formula, theory, remark, result
Ni monomer on Ir(111), RPBE, the same calculation in r2SCAN+rVV10 missed its lab check on barriers; functionals disagree on its spin, adatom migration barrier for hopping in the most favorable direction 0.198 eV
"W/W(1 ML)/Ru(0001) with the overlayer pseudomorphic, single adatom", r²SCAN+rVV10, not checked against measurements; the added element's arrangement is assumed, adatom migration barrier for hopping in the most favorable direction 0.249 eV
W monomer on Rh(111), r²SCAN+rVV10, this method missed its lab check on barriers; the slab's magnetism may be an artefact, adatom migration barrier for hopping in the most favorable direction 0.463 eV
"Cu/Cu(1 ML)/Mo(110) with the overlayer pseudomorphic, single adatom", RPBE, not checked against measurements; it's partly embedded in the top layer; the added element's arrangement is assumed, "adatom migration barrier for hopping in the most favorable direction 0.250 eV; adatom–surface atom exchange barrier, Eex 0.281 eV"